Relaxed structures from a DFT study of these cases:
- an S vacancy with added 2 H near the interface of amorphous Al2O3 on monolayer MoS2
- an S vacancy near the interface of amorphous Al2O3 on monolayer MoS2

They can include metastable forms and reference structures, such as a clean host or a free molecule. Learned potentials proposed many of the starting structures, and made any amorphous part.

A periodic cell (Al60H10Mo16O94S31, charge -1, net moment 1 μB), relaxed in r2SCAN+rVV10:
211
Lattice="12.6898 0 0 0 10.9897 0 0 0 19.6064" pbc="T T T"
S 3.624 1.671 1.535
S 6.789 1.656 1.527
S 9.957 1.682 1.538
S 2.033 4.421 1.531
S 5.208 4.365 1.484
S 8.38 4.417 1.519
S 11.565 4.428 1.523
S 0.418 7.193 1.466
S 3.644 7.155 1.495
S 6.834 7.191 1.486
S 9.96 7.188 1.514
S 2.026 9.932 1.508
S 5.212 9.91 1.507
S 8.366 9.922 1.531
S 11.495 9.942 1.531
S 0.425 1.7 1.603
Mo 5.274 6.207 3.019
Mo 2.003 6.32 3.011
Mo 0.407 9.01 3.045
Mo 3.588 8.982 3.024
Mo 5.204 0.736 3.083
Mo 2.036 0.763 3.088
Mo 8.368 0.757 3.091
Mo 11.533 0.765 3.107
Mo 0.459 3.544 3.114
Mo 3.635 3.515 3.086
Mo 6.789 3.491 3.076
Mo 9.97 3.524 3.082
Mo 8.384 6.258 3.065
Mo 11.555 6.277 3.056
Mo 6.789 8.985 3.082
Mo 9.949 9.013 3.092
H 2.896 7.561 4.043
H 4.31 6.774 4.28
S 3.627 1.668 4.63
S 6.779 1.664 4.649
S 9.952 1.696 4.642
S 5.213 4.432 4.628
S 8.377 4.426 4.633
S 2.075 4.527 4.623
S 11.553 4.473 4.622
S 0.459 7.194 4.616
S 6.783 7.152 4.623
S 9.968 7.174 4.629
S 5.158 9.849 4.624
S 2.022 9.871 4.586
S 11.546 9.916 4.644
S 0.452 1.69 4.66
S 8.36 9.914 4.652
H 2.004 10.672 6.547
H 8.325 6.983 6.748
H 8.999 1.85 7
H 3.188 2.34 7.284
O 2.222 2.65 7.348
O 11.359 3.522 7.325
O 2.267 10.923 7.45
O 11.641 6.595 7.685
O 8.507 6.906 7.698
O 10.529 9.165 7.658
O 12.326 0.656 7.82
O 9.418 1.621 7.837
O 4.704 2.055 7.774
O 0.74 8.91 7.853
O 6.639 4.57 8.011
O 1.061 5.355 8.047
Al 11.198 2.026 8.125
O 3.85 4.807 8.09
Al 11.992 4.902 8.1
Al 1.317 1.328 8.214
Al 10.216 7.564 8.169
Al 11.984 9.886 8.203
Al 0.755 7.156 8.275
O 2.723 7.587 8.292
Al 5.242 3.621 8.386
Al 2.196 4.077 8.449
Al 2.505 9.39 8.446
O 4.54 9.905 8.423
Al 7.118 6.091 8.592
O 5.611 7.151 8.573
Al 5.147 0.624 8.674
Al 3.953 6.433 8.748
O 6.817 1.083 9.115
O 0.486 2.78 9.212
Al 8.536 1.412 9.385
Al 5.524 8.744 9.358
O 2.341 1.118 9.655
O 11.565 4.843 9.839
O 10.836 1.944 9.893
O 10.099 7.238 9.882
O 0.237 7.323 9.991
O 12.01 9.917 9.994
O 2.627 3.785 10.139
O 9.35 0.048 10.159
O 5.251 3.409 10.187
O 6.889 9.358 10.236
O 2.157 9.662 10.222
O 7.595 6.211 10.299
O 4.85 0.561 10.491
O 3.7 6.181 10.51
Al 1.62 2.413 10.636
O 8.012 2.584 10.623
Al 11.787 3.272 10.637
Al 11.526 6.413 10.732
Al 11.194 0.302 10.792
Al 6.193 1.94 10.846
Al 3.119 0.158 10.936
O 4.65 8.583 10.881
Al 0.57 8.864 10.889
Al 3.993 4.47 11.097
Al 8.229 10.11 11.088
Al 8.935 7.162 11.303
O 0.115 0.957 11.374
Al 3.419 7.575 11.624
Al 5.625 9.964 11.739
O 0.495 3.269 11.823
Al 6.835 5.626 11.771
O 9.172 8.848 11.842
O 7.052 0.192 11.99
Al 8.842 3.139 12.044
O 10.563 3.536 12.007
O 2.605 1.69 12.125
O 10.234 6.233 12.083
O 1.759 7.951 12.127
O 12.567 5.723 12.24
O 5.314 4.987 12.282
O 12.052 8.443 12.309
O 3.903 10.364 12.41
O 10.626 10.856 12.489
O 5.862 2.298 12.615
O 2.873 4.402 12.626
O 7.708 4.331 12.663
O 7.74 6.813 12.726
Al 0.739 1.568 12.893
Al 10.558 9.143 13.03
Al 1.003 4.454 13.083
Al 10.948 4.946 13.073
Al 0.459 7.19 13.124
O 8.816 1.825 13.19
O 6.208 9.038 13.177
O 4.012 7.152 13.304
Al 7.08 1.265 13.611
Al 3.206 2.725 13.607
Al 10.316 1.077 13.701
Al 6.081 3.836 13.684
O 1.407 0.056 13.761
Al 3.144 10.839 13.864
Al 3.392 5.614 14.003
O 11.996 1.577 14.072
O 1.476 2.877 14.126
Al 8.117 5.744 14.087
O 1.559 5.9 14.132
Al 4.917 8.411 14.162
O 12.183 4.366 14.298
O 9.641 4.807 14.294
O 4.331 3.906 14.482
O 9.459 8.669 14.459
O 3.741 1.31 14.646
O 12.092 7.168 14.658
O 6.877 2.635 14.811
O 6.562 5.272 14.787
Al 7.496 9.159 14.752
O 6.95 10.922 14.796
O 3.673 9.518 14.925
O 11.699 9.773 14.889
Al 0.266 10.955 15.083
O 9.772 0.457 15.207
Al 12.594 2.845 15.378
O 6.034 8.264 15.496
Al 0.058 5.658 15.659
O 8.472 6.585 15.701
O 3.656 5.907 15.79
Al 10.134 7.147 15.75
Al 9.912 4.362 16.024
Al 12.545 8.391 15.987
Al 10.037 9.822 16.018
O 1.166 9.623 16.124
O 0.508 1.301 16.243
O 10.807 2.836 16.222
Al 4.401 4.362 16.263
Al 4.085 1.45 16.401
O 11.01 5.688 16.388
O 8.252 9.642 16.423
O 0.679 4.13 16.474
Al 2.885 9.547 16.503
Al 7.07 0.036 16.644
Al 7.023 2.769 16.579
Al 7.096 5.525 16.576
O 0.967 7.011 16.616
Al 9.857 1.412 16.682
O 3.348 3.02 16.802
O 8.338 4.147 16.765
O 10.9 8.368 16.758
O 5.741 1.335 16.869
O 5.906 4.107 17.03
O 8.165 1.457 17.137
Al 2.649 6.642 17.097
O 3.006 0.219 17.187
Al 5.578 8.095 17.189
O 3.646 8.162 17.31
O 10.582 0.009 17.464
Al 1.972 3.833 17.62
Al 1.362 0.812 17.681
O 6.326 6.662 17.658
O 5.952 9.803 17.688
H 11.346 10.839 18.054
O 2.68 5.291 18.158
H 5.526 10.197 18.46
O 1.527 2.378 18.558
O 0.337 10.766 18.582
H 0.61 10.23 19.33
H 1.052 2.374 19.415

A periodic cell (Al60H10Mo16O94S31), relaxed in r2SCAN+rVV10:
211
Lattice="12.6898 0 0 0 10.9897 0 0 0 19.6064" pbc="T T T"
S 0.37 7.199 1.447
S 3.59 1.685 1.548
S 6.745 1.704 1.539
S 9.928 1.684 1.534
S 1.989 4.373 1.511
S 8.326 4.429 1.527
S 11.515 4.413 1.509
S 5.162 4.454 1.531
S 3.587 7.165 1.508
S 6.764 7.171 1.496
S 9.904 7.189 1.504
S 2.052 9.9 1.54
S 5.168 9.941 1.514
S 8.351 9.945 1.513
S 11.494 9.928 1.534
S 0.4 1.668 1.601
Mo 1.926 6.239 2.998
Mo 11.506 6.269 3.037
Mo 2.016 0.747 3.099
Mo 5.175 0.769 3.101
Mo 8.335 0.777 3.087
Mo 11.506 0.753 3.104
Mo 0.407 3.516 3.107
Mo 3.572 3.533 3.098
Mo 6.741 3.537 3.097
Mo 9.926 3.525 3.079
Mo 5.196 6.344 3.061
Mo 8.337 6.268 3.076
Mo 0.406 8.981 3.054
Mo 3.685 8.956 3.07
Mo 6.769 9.016 3.06
Mo 9.923 9.014 3.083
H 4.355 7.587 4.14
H 2.831 6.823 4.297
S 3.589 1.685 4.647
S 9.923 1.696 4.639
S 8.342 4.44 4.647
S 1.989 4.476 4.633
S 5.14 4.515 4.63
S 11.505 4.467 4.615
S 0.408 7.161 4.599
S 6.764 7.207 4.641
S 9.938 7.178 4.621
S 2.043 9.824 4.58
S 8.342 9.93 4.64
S 11.528 9.903 4.64
S 0.417 1.669 4.662
S 6.752 1.701 4.657
S 5.2 9.908 4.652
H 1.972 10.637 6.565
H 8.347 6.978 6.764
H 9.066 2.021 7.074
H 3.222 2.334 7.301
O 2.25 2.64 7.345
O 11.383 3.522 7.322
O 2.293 10.908 7.439
O 10.553 9.157 7.645
O 11.656 6.594 7.682
O 8.526 6.896 7.712
O 12.357 0.647 7.822
O 4.723 2.043 7.769
O 0.762 8.904 7.846
O 9.467 1.656 7.869
O 6.65 4.562 8.002
O 1.078 5.349 8.049
O 3.86 4.792 8.101
Al 12.008 4.904 8.107
Al 1.351 1.314 8.212
Al 11.267 2.041 8.174
Al 10.236 7.563 8.182
Al 12.004 9.88 8.207
Al 0.78 7.152 8.285
O 2.742 7.577 8.292
Al 5.256 3.61 8.396
O 4.558 9.894 8.427
Al 2.202 4.061 8.464
Al 2.533 9.381 8.455
Al 7.132 6.078 8.605
O 5.626 7.139 8.58
Al 5.165 0.616 8.687
Al 3.966 6.419 8.761
O 6.835 1.08 9.117
O 0.502 2.767 9.195
Al 8.551 1.409 9.393
Al 5.541 8.732 9.369
O 2.37 1.107 9.653
O 11.579 4.849 9.844
O 10.889 1.939 9.938
O 10.115 7.24 9.891
O 0.257 7.322 9.994
O 12.028 9.907 9.995
O 9.375 0.049 10.16
O 5.262 3.395 10.192
O 2.63 3.765 10.153
O 6.907 9.352 10.24
O 2.179 9.653 10.225
O 7.612 6.198 10.309
O 4.869 0.549 10.499
O 3.708 6.168 10.519
Al 1.619 2.384 10.642
O 8.029 2.58 10.634
Al 11.786 3.299 10.672
Al 11.543 6.423 10.746
Al 11.233 0.294 10.807
Al 3.137 0.149 10.946
Al 6.21 1.93 10.859
O 4.669 8.57 10.892
Al 0.593 8.861 10.897
Al 4 4.456 11.106
Al 8.248 10.111 11.086
Al 8.946 7.159 11.312
O 0.179 0.913 11.385
Al 3.437 7.562 11.637
Al 5.644 9.955 11.75
O 0.499 3.249 11.831
Al 6.848 5.62 11.782
O 9.182 8.846 11.848
O 7.07 0.186 11.995
O 10.567 3.551 12.025
O 2.624 1.676 12.137
Al 8.851 3.135 12.06
O 10.252 6.245 12.097
O 1.777 7.946 12.136
O 12.584 5.714 12.244
O 5.328 4.974 12.286
O 12.067 8.431 12.309
O 3.922 10.353 12.422
O 10.654 10.847 12.497
O 5.88 2.29 12.626
O 2.884 4.392 12.637
O 7.72 4.327 12.682
O 7.751 6.809 12.736
Al 0.768 1.546 12.91
Al 10.569 9.129 13.026
Al 1.015 4.442 13.088
Al 10.959 4.957 13.09
Al 0.477 7.183 13.129
O 8.836 1.818 13.202
O 6.224 9.033 13.191
O 4.026 7.138 13.319
Al 7.097 1.258 13.62
Al 3.223 2.715 13.614
Al 10.334 1.066 13.709
Al 6.099 3.829 13.69
O 1.431 0.041 13.796
Al 3.167 10.831 13.877
Al 3.399 5.604 14.018
O 12.018 1.562 14.083
O 1.492 2.867 14.133
Al 8.124 5.746 14.104
O 1.571 5.89 14.143
Al 4.931 8.399 14.172
O 12.197 4.361 14.304
O 9.655 4.821 14.311
O 4.35 3.897 14.486
O 9.484 8.664 14.469
O 3.761 1.303 14.661
O 12.11 7.166 14.663
O 6.892 2.63 14.824
O 6.572 5.267 14.807
Al 7.511 9.151 14.76
O 6.97 10.915 14.806
O 3.676 9.5 14.937
O 11.731 9.765 14.911
Al 0.274 10.967 15.104
O 9.796 0.447 15.218
Al 12.613 2.846 15.384
O 6.049 8.25 15.505
Al 0.08 5.658 15.661
O 8.482 6.59 15.718
O 3.663 5.884 15.816
Al 10.149 7.144 15.761
Al 9.933 4.362 16.035
Al 12.559 8.392 15.99
Al 10.055 9.814 16.027
O 10.826 2.834 16.227
O 1.163 9.649 16.222
O 0.526 1.31 16.261
Al 4.442 4.347 16.254
Al 4.105 1.449 16.413
O 11.032 5.688 16.4
O 8.27 9.635 16.435
O 0.7 4.131 16.477
Al 2.902 9.538 16.517
Al 7.093 0.034 16.649
Al 7.047 2.768 16.59
Al 7.118 5.527 16.595
O 0.99 7.02 16.617
Al 9.875 1.413 16.685
O 3.377 3.024 16.821
O 8.361 4.148 16.781
O 10.918 8.364 16.773
O 5.76 1.329 16.888
O 8.186 1.455 17.147
O 5.931 4.104 17.053
Al 2.661 6.63 17.117
O 3.037 0.211 17.209
Al 5.597 8.091 17.198
O 3.663 8.155 17.332
O 10.602 0.015 17.481
Al 1.99 3.831 17.622
Al 1.381 0.787 17.684
O 6.351 6.664 17.686
O 5.973 9.803 17.697
H 11.368 10.877 18.072
O 2.646 5.3 18.208
H 5.438 10.253 18.36
O 1.542 2.365 18.557
O 0.373 10.84 18.722
H 0.55 9.934 18.979
H 1.043 2.369 19.395

A periodic cell (Al60H10Mo16O94S31), relaxed in r2SCAN+rVV10:
211
Lattice="12.6898 0 0 0 10.9897 0 0 0 19.6064" pbc="T T T"
S 3.691 1.595 1.501
S 6.873 1.575 1.523
S 5.303 4.288 1.466
S 8.464 4.343 1.538
S 0.554 7.077 1.536
S 3.703 7.082 1.493
S 6.875 7.082 1.512
S 10.036 7.097 1.55
S 5.285 9.832 1.491
S 8.43 9.822 1.549
S 2.066 9.882 1.469
S 11.564 9.851 1.547
S 10.025 1.605 1.551
S 0.473 1.656 1.61
S 2.094 4.39 1.567
S 11.637 4.366 1.556
Mo 5.264 6.063 3.014
Mo 3.604 8.956 2.996
Mo 2.096 0.703 3.067
Mo 5.266 0.665 3.064
Mo 8.435 0.668 3.1
Mo 11.601 0.687 3.114
Mo 3.713 3.424 3.061
Mo 6.865 3.405 3.08
Mo 10.043 3.443 3.107
Mo 0.529 3.482 3.146
Mo 2.195 6.223 3.108
Mo 8.44 6.17 3.093
Mo 11.64 6.199 3.099
Mo 0.505 8.949 3.052
Mo 6.828 8.899 3.089
Mo 10.016 8.923 3.116
H 3.93 6.26 4.149
H 3.159 7.73 4.158
S 3.692 1.593 4.616
S 6.841 1.574 4.645
S 5.278 4.308 4.636
S 6.775 7.049 4.619
S 0.577 7.129 4.635
S 2.078 9.843 4.582
S 5.195 9.789 4.602
S 0.521 1.612 4.663
S 10.02 1.603 4.658
S 8.44 4.338 4.655
S 2.172 4.401 4.659
S 11.621 4.395 4.661
S 10.029 7.093 4.659
S 8.41 9.822 4.663
S 11.623 9.835 4.654
H 1.934 10.655 6.569
H 8.311 6.982 6.755
H 9.024 2.09 7.092
H 3.195 2.35 7.297
O 2.223 2.657 7.341
O 11.338 3.545 7.334
O 2.259 10.929 7.44
O 10.524 9.177 7.639
O 11.63 6.614 7.678
O 8.496 6.914 7.703
O 12.323 0.67 7.819
O 4.692 2.063 7.767
O 0.733 8.925 7.842
O 9.425 1.683 7.866
O 6.622 4.58 8.001
O 1.05 5.367 8.04
O 3.831 4.812 8.097
Al 11.979 4.925 8.108
Al 1.319 1.336 8.211
Al 11.228 2.058 8.173
Al 10.206 7.582 8.173
Al 11.975 9.9 8.203
Al 0.752 7.172 8.279
O 2.712 7.597 8.288
Al 5.226 3.629 8.394
O 4.524 9.914 8.427
Al 2.173 4.078 8.461
Al 2.505 9.401 8.453
Al 7.102 6.098 8.6
O 5.595 7.159 8.578
Al 5.13 0.635 8.685
Al 3.936 6.439 8.758
O 6.799 1.101 9.117
O 0.476 2.791 9.191
Al 8.514 1.43 9.391
Al 5.51 8.752 9.367
O 2.34 1.129 9.652
O 11.553 4.873 9.844
O 10.863 1.959 9.938
O 10.085 7.261 9.883
O 0.229 7.343 9.989
O 11.998 9.929 9.99
O 9.344 0.072 10.154
O 5.231 3.416 10.19
O 2.601 3.787 10.15
O 6.876 9.374 10.235
O 2.149 9.674 10.222
O 7.583 6.219 10.303
O 4.836 0.569 10.499
O 3.678 6.19 10.516
Al 1.59 2.406 10.64
O 7.996 2.603 10.63
Al 11.756 3.322 10.67
Al 11.514 6.448 10.742
Al 11.206 0.315 10.804
Al 3.105 0.169 10.946
Al 6.178 1.951 10.857
O 4.64 8.591 10.891
Al 0.563 8.883 10.892
Al 3.97 4.478 11.103
Al 8.216 10.134 11.081
Al 8.915 7.181 11.304
O 0.152 0.931 11.384
Al 3.406 7.584 11.634
Al 5.613 9.977 11.747
O 0.469 3.27 11.828
Al 6.818 5.643 11.777
O 9.151 8.868 11.84
O 7.039 0.209 11.991
O 10.536 3.576 12.021
O 2.594 1.698 12.136
Al 8.82 3.158 12.056
O 10.223 6.271 12.092
O 1.747 7.968 12.133
O 12.554 5.738 12.241
O 5.298 4.998 12.282
O 12.036 8.453 12.302
O 3.889 10.373 12.422
O 10.624 10.868 12.493
O 5.849 2.313 12.623
O 2.853 4.416 12.634
O 7.689 4.35 12.677
O 7.721 6.832 12.73
Al 0.739 1.568 12.908
Al 10.536 9.149 13.016
Al 0.985 4.465 13.084
Al 10.928 4.982 13.086
Al 0.447 7.206 13.125
O 8.806 1.84 13.197
O 6.193 9.056 13.189
O 3.995 7.161 13.317
Al 7.067 1.282 13.617
Al 3.193 2.739 13.612
Al 10.305 1.089 13.704
Al 6.069 3.853 13.686
O 1.401 0.065 13.799
Al 3.138 10.855 13.878
Al 3.368 5.628 14.016
O 11.988 1.585 14.08
O 1.462 2.891 14.13
Al 8.093 5.772 14.099
O 1.54 5.913 14.14
Al 4.899 8.424 14.17
O 12.165 4.385 14.299
O 9.623 4.847 14.306
O 4.32 3.921 14.481
O 9.457 8.686 14.464
O 3.732 1.328 14.659
O 12.083 7.193 14.659
O 6.864 2.655 14.819
O 6.541 5.292 14.803
Al 7.479 9.176 14.757
O 6.938 10.94 14.802
O 3.644 9.523 14.939
O 11.704 9.791 14.912
Al 0.245 0.004 15.106
O 9.766 0.472 15.213
Al 12.581 2.873 15.38
O 6.018 8.276 15.504
Al 0.049 5.684 15.656
O 8.45 6.616 15.714
O 3.631 5.907 15.815
Al 10.116 7.171 15.757
Al 9.903 4.389 16.03
Al 12.53 8.418 15.986
Al 10.028 9.84 16.023
O 10.795 2.861 16.221
Al 4.414 4.372 16.249
O 1.131 9.677 16.233
O 0.497 1.34 16.259
Al 4.077 1.475 16.412
O 11.001 5.715 16.393
O 8.243 9.661 16.428
O 0.669 4.158 16.472
Al 2.873 9.565 16.521
Al 7.063 0.059 16.645
Al 7.017 2.793 16.586
Al 7.087 5.551 16.591
O 0.96 7.046 16.614
Al 9.845 1.44 16.679
O 3.347 3.051 16.817
O 8.331 4.173 16.776
O 10.889 8.389 16.771
O 5.733 1.357 16.884
O 5.902 4.128 17.049
O 8.156 1.48 17.142
Al 2.63 6.655 17.116
O 3.007 0.24 17.208
Al 5.566 8.115 17.196
O 3.632 8.178 17.333
O 10.573 0.044 17.476
Al 1.959 3.859 17.615
Al 1.352 0.819 17.682
O 6.316 6.686 17.682
O 5.942 9.827 17.687
H 11.335 10.916 18.073
O 2.61 5.326 18.209
H 5.458 10.255 18.402
O 1.515 2.397 18.556
O 0.347 10.879 18.731
H 0.485 9.949 18.915
H 1.027 2.393 19.401

A periodic cell (Al60H10Mo16O94S31), relaxed in r2SCAN+rVV10:
211
Lattice="12.6898 0 0 0 10.9897 0 0 0 19.6064" pbc="T T T"
S 6.836 1.538 1.527
S 3.673 1.571 1.538
S 10.011 1.571 1.536
S 5.261 4.255 1.48
S 8.438 4.303 1.514
S 11.625 4.32 1.531
S 0.503 7.059 1.48
S 3.692 7.052 1.506
S 6.883 7.079 1.48
S 10.02 7.074 1.511
S 2.101 9.834 1.503
S 5.232 9.792 1.526
S 8.414 9.808 1.528
S 11.557 9.832 1.525
S 0.483 1.61 1.614
S 2.086 4.347 1.557
Mo 5.323 6.09 3.012
Mo 0.481 8.906 3.036
Mo 5.246 0.631 3.091
Mo 8.42 0.643 3.09
Mo 2.088 0.662 3.096
Mo 11.59 0.658 3.104
Mo 0.513 3.449 3.133
Mo 3.69 3.415 3.091
Mo 6.844 3.379 3.072
Mo 10.025 3.412 3.083
Mo 8.438 6.145 3.06
Mo 2.081 6.247 3.057
Mo 11.612 6.168 3.065
Mo 3.592 8.859 3.055
Mo 6.832 8.871 3.079
Mo 10.004 8.899 3.087
H 2.932 7.512 4.132
H 4.367 6.596 4.305
S 3.676 1.572 4.644
S 6.834 1.554 4.648
S 10.006 1.58 4.642
S 5.277 4.319 4.628
S 8.43 4.315 4.631
S 2.135 4.429 4.635
S 11.598 4.365 4.635
S 6.833 7.036 4.615
S 0.501 7.106 4.626
S 10.016 7.065 4.627
S 5.198 9.738 4.617
S 2.049 9.782 4.603
S 8.41 9.799 4.647
S 11.603 9.805 4.636
S 0.5 1.587 4.667
H 1.911 10.653 6.583
H 8.322 6.989 6.762
H 9.033 2.086 7.092
H 3.204 2.358 7.301
O 2.232 2.665 7.346
O 11.354 3.551 7.337
O 2.264 10.934 7.44
O 10.534 9.182 7.646
O 11.642 6.62 7.684
O 8.508 6.921 7.71
O 12.333 0.675 7.826
O 4.704 2.071 7.774
O 9.437 1.689 7.87
O 0.743 8.931 7.85
O 6.635 4.588 8.011
O 1.062 5.375 8.048
O 3.844 4.82 8.102
Al 11.991 4.931 8.114
Al 1.329 1.344 8.218
Al 11.238 2.065 8.177
Al 10.217 7.588 8.181
Al 11.984 9.906 8.211
Al 0.763 7.179 8.288
O 2.724 7.605 8.296
Al 5.239 3.637 8.4
O 4.533 9.923 8.434
Al 2.187 4.087 8.465
Al 2.516 9.409 8.46
Al 7.114 6.106 8.607
O 5.607 7.168 8.584
Al 5.143 0.644 8.693
Al 3.948 6.447 8.764
O 6.812 1.109 9.124
O 0.487 2.796 9.2
Al 8.527 1.438 9.397
Al 5.52 8.761 9.373
O 2.353 1.135 9.656
O 10.871 1.966 9.942
O 11.564 4.878 9.85
O 10.098 7.267 9.891
O 0.24 7.349 9.997
O 12.008 9.935 9.998
O 9.355 0.078 10.161
O 5.243 3.422 10.196
O 2.613 3.795 10.155
O 6.886 9.382 10.242
O 2.159 9.681 10.229
O 7.594 6.228 10.311
O 4.849 0.576 10.506
O 3.691 6.197 10.522
Al 1.604 2.414 10.646
O 8.009 2.609 10.638
Al 11.769 3.326 10.675
Al 11.526 6.452 10.749
Al 11.215 0.322 10.811
Al 6.191 1.958 10.864
O 4.65 8.598 10.897
Al 0.575 8.889 10.9
Al 3.117 0.176 10.952
Al 3.983 4.485 11.109
Al 8.228 10.14 11.087
Al 8.928 7.187 11.312
O 0.161 0.939 11.39
Al 3.419 7.59 11.641
O 0.482 3.276 11.834
Al 6.83 5.65 11.785
O 9.163 8.874 11.847
Al 5.625 9.984 11.754
O 7.051 0.215 11.998
O 10.549 3.58 12.028
O 2.606 1.704 12.141
Al 8.834 3.164 12.063
O 10.235 6.275 12.099
O 1.759 7.974 12.14
O 12.566 5.743 12.248
O 5.31 5.004 12.289
O 12.048 8.459 12.31
O 3.901 10.38 12.428
O 10.635 10.874 12.5
O 5.861 2.32 12.63
O 2.866 4.421 12.64
O 7.703 4.357 12.684
O 7.734 6.839 12.738
Al 0.752 1.574 12.913
Al 10.548 9.156 13.023
Al 0.998 4.47 13.091
Al 10.941 4.986 13.092
Al 0.459 7.212 13.131
O 8.819 1.846 13.205
O 6.205 9.062 13.195
O 4.008 7.167 13.324
Al 7.08 1.288 13.624
Al 3.206 2.744 13.617
Al 10.317 1.095 13.712
Al 6.082 3.859 13.693
O 1.414 0.071 13.804
Al 3.15 10.86 13.884
Al 3.381 5.633 14.022
O 12.001 1.59 14.088
O 1.475 2.896 14.137
Al 8.107 5.777 14.106
O 1.553 5.919 14.147
Al 4.912 8.428 14.177
O 12.179 4.39 14.306
O 9.637 4.852 14.313
O 4.332 3.927 14.489
O 9.469 8.694 14.471
O 3.745 1.333 14.665
O 12.094 7.196 14.666
O 6.877 2.661 14.826
O 6.554 5.298 14.809
Al 7.492 9.182 14.764
O 6.952 10.946 14.81
O 3.655 9.527 14.943
O 11.717 9.795 14.917
Al 0.256 0.011 15.111
O 9.781 0.477 15.222
Al 12.595 2.877 15.388
O 6.03 8.283 15.511
Al 0.063 5.688 15.663
O 8.464 6.621 15.72
O 3.644 5.913 15.821
Al 10.131 7.175 15.764
Al 9.916 4.394 16.037
Al 12.543 8.422 15.99
Al 10.04 9.844 16.028
O 10.809 2.866 16.23
O 1.143 9.683 16.241
O 0.509 1.342 16.267
Al 4.425 4.377 16.257
Al 4.09 1.481 16.418
O 11.015 5.719 16.402
O 8.256 9.666 16.436
O 0.683 4.162 16.48
Al 2.886 9.569 16.526
Al 7.03 2.799 16.593
Al 7.1 5.557 16.597
O 0.972 7.052 16.62
Al 7.076 0.064 16.653
Al 9.858 1.445 16.688
O 3.36 3.056 16.825
O 8.344 4.179 16.783
O 10.902 8.394 16.777
O 5.746 1.362 16.89
O 5.915 4.134 17.055
Al 2.643 6.66 17.123
O 3.022 0.243 17.211
O 8.17 1.485 17.15
Al 5.579 8.121 17.204
O 3.645 8.184 17.339
O 10.59 0.049 17.483
Al 1.971 3.861 17.627
Al 1.366 0.816 17.689
O 6.331 6.692 17.688
O 5.957 9.833 17.698
H 11.339 10.918 18.092
O 2.622 5.331 18.215
H 5.456 10.267 18.398
O 1.524 2.395 18.561
O 0.39 10.861 18.753
H 0.503 9.917 18.867
H 1.059 2.391 19.419
